DFT results

formula  case  method  remark  total in-plane IR intensity per cell (both components added) [km/mol]
(101) surface of α-cristobalite SiO<sub>2</sub> with 4.9 Q³ silanols/nm²  band of the O-H stretch of hydrogen-bonded OH bonded to Si (one mode per cell) at the reacting site after the step O-H* + InMe3 → O-InMe2* + CH4, supercell cross-section 1.6 nm²  DFT (PBEsol)  not checked against measurements; the product may have lower forms; rough, from few k-points  1400
Si(100)-(2×1), with one H on each dimer atom  band of the antisymmetric Si-Cl stretch of Cl bonded to Si (one mode per cell) at the reacting site after the step Si-H* + Si(nPr)Cl3 → Si-Si(nPr)Cl2* + HCl, 1.2 nm² cell  DFT (PBEsol)  not checked against measurements; the product may have lower forms; rough, from few k-points  150